Calculated properties

| Compound | Theory | Remark | Result |
|---|---|---|---|
| the reaction Mo(CO)2* → Mo(CO)* + CO* on Si-terminated Mo5Si3(110) | optB88-vdW//rev-vdW-DF2 | the same calculation in rev-vdW-DF2 missed its lab check; only an estimate, as no saddle converged | activation barrier from the adsorbed reactant 0.66 eV |
| the reaction SiI3* → SiI2* + I* on Mo/Si-terminated tetragonal MoSi2(110) | harmonic transition-state theory on optB88-vdW//rev-vdW-DF2 | the same calculation in rev-vdW-DF2 missed its lab check on barriers | log10 of the forward rate constant in s⁻¹ (200 °C) 10.1; log10 of the forward rate constant in s⁻¹ (300 °C) 10.6; log10 of the forward rate constant in s⁻¹ (400 °C) 11.0; log10 of the backward rate constant in s⁻¹ (300 °C, per site at unit coverages) 7.9 |